First-principles data

At the r2SCAN meta-GGA level, Ag2RuF6 (space group P42/mnm) shows a formation enthalpy of -1.67 eV/atom.

According to HSE06 hybrid DFT, C10H4Cl4N2O2 (space group C2/c) has a calculated E_gap of 3.60 eV.

According to r2SCAN+U, Ce6AmO12 (space group R-3) has a Fermi-level DOS projected onto Ce 5d orbitals (per eV per Ce atom) of 0.036, a Fermi-level DOS projected onto Ce 4f orbitals (per eV per Ce atom) of 3.39, a Fermi-level DOS projected onto Am 6d orbitals (per eV per Am atom) of 0.078, a Fermi-level DOS projected onto Am 5f orbitals (per eV per Am atom) of 0.69 and a Fermi-level DOS projected onto O 2p orbitals (per eV per O atom) of 0.048.

According to r2SCAN meta-GGA, RbEuPO4 (space group Pnma) has a hull distance of 0.0 meV/atom, a cohesive energy of the solid of 5.35 eV/atom and a crystallographic density Dx of 5.37 g/cc.

At the r2SCAN+rVV10 level, C10H8F3LiN4O (space group P-1) shows a me* of 19.00 m_0.

At the r2SCAN meta-GGA level, YHf3Zr2N6 (space group C2/m) shows an unscreened plasma energy of the conduction electrons of 5.18 eV, a minimum principal-axis bare plasma energy ħω_p,min of 3.88 eV, an energy of the lowest plasmon mode of 3.05 eV, a width of the transparency window above the plasmon of 0.00 eV, a plasmonic quality factor −ε1/ε2 at 633 nm of 2.7 and a solar absorptivity of the opaque material of 22 %.

At the r2SCAN meta-GGA level, RhPtZnIn (space group F-43m) shows an average Bader charge of Rh of -0.49 e, an average Bader charge of Pt of -0.94 e, an average Bader charge of Zn of 0.57 e and an average Bader charge of In of 0.86 e.

At the r2SCAN meta-GGA level, Hf5ZrZn6 (space group Immm) shows a Fermi-level DOS projected onto Hf 5d orbitals (per eV per Hf atom) of 0.35, a Fermi-level DOS projected onto Zr 4d orbitals (per eV per Zr atom) of 0.38 and a Fermi-level DOS projected onto Zn 3d orbitals (per eV per Zn atom) of 0.006.

At the r2SCAN shifted to the HSE06 gap level, Ti2Ru3As2 (space group R3m) shows a calculated energy difference ΔE (absorption onset minus band gap) of 0.15 eV, an optical absorption edge at 10 μm⁻¹ (direct transitions only) of 1.66 eV, a direct absorption coefficient at 589 nm of 51 per μm and a photovoltaic efficiency limit of a 0.5 μm film from direct optical transitions of 25.7 %.

According to r2SCAN meta-GGA, Rb2Sn(OH)6 (space group R-3) has a magnitude of e²qQ/h at the H site of 0.265 MHz and a highest ν_NQR(H) of 0.201 MHz.

According to r2SCAN+rVV10, K4LiPa3Te8 (space group R-3m) has a Pa-projected spin moment magnitude from a calculation with spin-orbit coupling of 1.12 μB and a net spin magnetisation including spin-orbit coupling of 3.75 μB per formula unit.

According to r2SCAN+rVV10, FrGdHgSe3 (space group Cmcm) has a formation enthalpy of -1.43 eV/atom.